Computed values

According to DFT-HSE06, the (100) facet of ZrRuPdGa [I-4m2] (6.3 Å slab) has a calculated bandgap of 0.00 eV. According to DFT-HSE06, the (101) facet of PtNi8 [I4/mmm] (12.8 Å slab) has a calculated bandgap of 0.00 eV. At the DFT (LDA) level, Cs2K2CdP2 [R-3m] shows a calculated bandgap of 0.73 eV. At the HISS level, the (110) facet of HfTiTaPd [P4mm] (9.1 Å slab) shows a calculated bandgap of 0.00 eV. At the DFT-HSE06 level, the (11-20) surface of AlBN2 [R3m] (8.5 Å film) shows a calculated bandgap of 3.77 eV. At the DFT-PBEsol level, the (110) facet of full-Heusler YPd2Sn (9.5 Å slab) shows a calculated bandgap of 0.00 eV. When bulk YPd2Sn (D0_3 (BiF3 type), Fm-3m) is measured, the band gap is 0 eV (a metal, no gap). According to WC, Ga2S2Se [I41md] has a calculated bandgap of 2.30 eV. According to r2SCAN+SOC, the (11-20) facet of PtBi2Se [R-3m] (4.0 Å slab) has a calculated bandgap of 0.00 eV. At the DFT-HSE06 level, the (010) facet of HfNb3C2N2 [Cm] (7.7 Å slab) shows a calculated bandgap of 0.00 eV. At the HSE12s level, the (100) facet of Ga2BN3 [Imm2] (8.8 Å slab) shows a calculated bandgap of 3.27 eV. According to HISS, Mg4Co [C2/c] has a calculated bandgap of 0.00 eV. At the DFT-PBEsol level, La4CoNi3O10 [P-1] shows a calculated bandgap of 0.00 eV.